First-principles data

[DFT-PBEsol] TlAgO2(10-10) surface [R-3m, No. 166], 9.9 Å thick film: surface formation energy = 0.9 J/m²
[MS-B86bl] SrAg2Zn [R3m], (11-20) surface, 9.1 Å film (remark: doubtful: it includes the strain energy of another functional's geometry): surface formation energy = 0.7 J/m²
[DFT-HSE06] OsK2RbO4(100) surface [I-4m2, No. 119], 9.5 Å thick film (remark: doubtful: it includes the strain energy of another functional's geometry): surface formation energy = 0.3 J/m²
[DFT-PBEsol] Cr(001) surface [Pm-3n, No. 223], 12.9 Å thick film: surface formation energy = 3.8 J/m²; vs lab value: Cr (Im-3m): mean surface energy 2.3 J/m² (solid-vapor, at the melting point)
[DFT-PBEsol] AgNiCo2(110) surface [P4mm, No. 99], 5.5 Å thick film: surface formation energy = 2.0 J/m²
[DFT-r2SCAN] Ta2Si [Pnma], (100) surface, 13.4 Å film: surface formation energy = 3.4 J/m²
[vdW-DF2] Au6RhZr2(001) surface [C2/m, No. 12], 18.7 Å thick film (remark: doubtful: it includes the strain energy of another functional's geometry): surface formation energy = 1.1 J/m²
[EAM (force field)] Cu2Ag5(100) surface [C2/m, No. 12], 9.5 Å thick film: surface formation energy = 1.1 J/m²